DFT results

r²SCAN run on MgNb2O6 (magnesium niobate) (Pbcn) finished: mass density = 4.97 g/cc, signed distance to the hull of all other phases (positive above) = -57 meV per atom, crystal binding energy relative to isolated atoms = 6.51 eV atom⁻¹ [measured: density 5.04 g/cm³ (columbite)]
r²SCAN run on Lu3Cu3Ga8 (Immm), (001) surface finished: surface energy = 1.2 J/m2
r²SCAN run on SrMg9Ag3 (C2/m), (021) surface (remark: on the SrMg4 side of (021), next to Mg and Sr) finished: dissociation barrier of adsorbed H2 (r2SCAN) = 0.33 eV, dissociative adsorption barrier of gas-phase H2 (r2SCAN) = 0.269 eV, DFT-r2SCAN energy of side-by-side H2 dissociation products = -1.10 eV, energy of the H2 dissociation transition state with the r2SCAN functional = 0.27 eV
r²SCAN run on HfTa2N (P4/nmm), interstitial C atom (C(i)) finished: relaxation volume of one C interstitial = 4.3 Å³, change in the cell's net magnetic moment due to a single carbon interstitial = 0.00 μ_B
r²SCAN run on NaBiSe2 (R-3m), neutral Se vacancy finished: ΔM_tot per vacancy = 0.00 μ_B
r2SCAN+rVV10 run on RbGd2AgS4 (Cmcm) finished: E_form = -1.8 eV atom⁻¹
r2SCAN+rVV10 run on Ag24PtP7Te32 (P1) finished: E_form = 0.0 eV atom⁻¹
r²SCAN run on Sr2Au3Si (Cm) finished: magnetic moment per atom = 0.0 Bohr magnetons per atom
r²SCAN run on Na3InBi2 (21-1) (P21/c) (remark: on (21−1), O next to Na, H to Bi) finished: DFT-r2SCAN energy of side-by-side H2O dissociation products = -0.60 eV
r2SCAN+rVV10 run on TaV3Se8 (P-6m2) finished: minimum swap energy ΔE_swap over pairs of unlike atoms = -0.28 eV
HSE06 (on a learned potential's structures, which DFT didn't relax again where its forces were small, with any size correction from that potential's own relaxations, and in HSE06's lattice) run on Na3GeTaSi3O12 (Ia-3), ion: Cu, by: interstitial, directions: 1 (remark: here with no correction for the supercell's size) finished: lowest barrier to long-range interstitial Cu migration with the HSE06 hybrid functional = 0.857 eV
r²SCAN run on LiIn(CO3)2 (R-3) finished: shear modulus G = 44 GPa, modulus of elasticity = 111 GPa
r2SCAN+U run on CaTi5O11 (Pnma) finished: shear modulus G = 75 GPa, modulus of elasticity = 196 GPa
r²SCAN run on Pd9GaSn2 (I4mm), interstitial Si atom (Si(i)) (remark: with the framework broken) finished: binding energy for single-Si insertion = -0.29 eV
r²SCAN run on TiRhGe (Ima2) finished: mass density = 8.28 g/cc, signed distance to the hull of all other phases (positive above) = -54 meV per atom, crystal binding energy relative to isolated atoms = 5.50 eV atom⁻¹, DOS(EF) = 0.66 per eV per atom
RPBE run on LaPdIn4 (Cmcm), (112) surface finished: vacuum work function = 3.8 eV
r2SCAN+rVV10 run on KAlTe2 (110) (C2/c) (remark: perhaps lowered by a distortion) finished: surface energy = 0.4 J/m2
r2SCAN+rVV10 run on MnSi8As7S8 (P1) finished: mass density = 3.27 g/cc, signed distance to the hull of all other phases (positive above) = 177 meV per atom, crystal binding energy relative to isolated atoms = 3.96 eV atom⁻¹
r²SCAN run on DyNi4As3 (P4/mmm) finished: mass density = 8.71 g/cc, signed distance to the hull of all other phases (positive above) = 81 meV per atom, DOS(EF) = 0.58 per eV per atom
r²SCAN run on Mg3Zr5C (P63/mcm) (remark: the magnetic order is undecided) finished: magnetic moment per atom = 0.1 Bohr magnetons per atom
r²SCAN run on Zr11Os4 (100) (Fm-3m) finished: surface energy = 2.0 J/m2
HSE06 run on CsCd(NO3)Br2 (P63/mmc) finished: calculated Eg = 4.8 eV
the study of doping limits (r2SCAN+rVV10, against HSE06's band edges) run on tetragonal lead titanate finished: p-type Fermi-level pinning energy above the valence-band maximum = 0.25 eV, CBM energy minus n-type Fermi-level pinning energy = 0.36 eV
r²SCAN run on Ti2SnN (20-21) (P63/mmc) finished: surface energy = 1.4 J/m2
r²SCAN run on Ba3Ti3O6(BO3)2 (0001) (P-62m) finished: surface energy = 0.9 J/m2
r²SCAN run on Lu2Re3Si5 (P4/mnc) finished: mass density = 10.83 g/cc, signed distance to the hull of all other phases (positive above) = -5 meV per atom, crystal binding energy relative to isolated atoms = 6.05 eV atom⁻¹, DOS(EF) = 0.36 per eV per atom
r2SCAN+rVV10 run on ZrPt (111) (Cmcm) finished: vacuum work function = 4.0 eV
r2SCAN+rVV10 run on Sm2Se2S (Cmcm) finished: V/N = 26 Å3/atom
PBEsol run on Hf4PdAg (P4/mmm) finished: E_form = -0.3 eV atom⁻¹
a search for hops corrected in HSE06 (with a learned potential, which alone relaxed some or all structures) run on zinc metagermanate ilmenite finished: Em (H_i, 3D, HSE06) = 0.837 eV
r²SCAN run on Ti5Co (Cmcm) finished: shear modulus G = 48 GPa, modulus of elasticity = 129 GPa
r2SCAN+rVV10 run on Cd3BeS4 (P-43m) finished: mass density = 4.51 g/cc, signed distance to the hull of all other phases (positive above) = 46 meV per atom, crystal binding energy relative to isolated atoms = 3.36 eV atom⁻¹